wurtzite ZnO (space group P63mc), C on Zn's site, charge +2, C relaxed off the site; DFT-r2SCAN (remark: rough, as an atom is too loosely held to be harmonic); stretching force constant between C and O (the 3 nearest O among the neighbors of C and of its starting site): 27.4 eV/Å²; stretching force constant between C and O (the 4th nearest O among the neighbors of C and of its starting site): -1.9 eV/Å²
bixbyite In2O3 (space group Ia-3), C on In's site, C2-symmetric In site, charge +1, C relaxed off the site, like an interstitial beside a vacancy; DFT-PBEsol (remark: rough, as an atom is too loosely held to be harmonic); stretching force constant between C and O (the nearest O among the neighbors of C and of its starting site): 36.8 eV/Å²; stretching force constant between C and O (the 2nd nearest O among the neighbors of C and of its starting site): 26.8 eV/Å²; stretching force constant between C and O (the 3rd nearest O among the neighbors of C and of its starting site): 24.6 eV/Å²; stretching force constant between C and O (the 4th to 5th nearest O among the neighbors of C and of its starting site): -0.6 eV/Å²; stretching force constant between C and O (the 6th nearest O among the neighbors of C and of its starting site): -0.4 eV/Å²